| Compound | Space group | Theory | ω_LO,max [cm⁻¹] |
|---|---|---|---|
| NiV2O6 | P-1 | PBEsol+U | 1023 |
| Ag2La2O2TeSe | P4mm, No. 99 | r²SCAN | 510 |
| ordered In0.75Al0.25P | P-43m, No. 215 | r²SCAN | 418 |
| KTi2F7 | P2/m | r2SCAN+U and HSE06 | 662 |
| EuBi2O4Cl | P4/mmm | r2SCAN and HSE06 | 537 |
| C22H24CuN4O4 | P-1, No. 2 | r2SCAN+rVV10 and HSE06 | 3252 |
| AlGaZnO4 | Imma, No. 74 | r²SCAN | 759 |
| ZnPt3O6 | Cmmm | r²SCAN | 740 |
| PuBr3-type dysprosium(III) chloride | - | r2SCAN and r2SCAN+rVV10 | 284 |
| AgZrO5P | C2/c, No. 15 | r²SCAN | 1115 |
| PbICl (lead chloride iodide) | Pnma, No. 62 | r2SCAN and r2SCAN+rVV10 | 205 |
| SmSbO4 (samarium orthoantimonate) | P2_1/c, No. 14 | r²SCAN | 784 |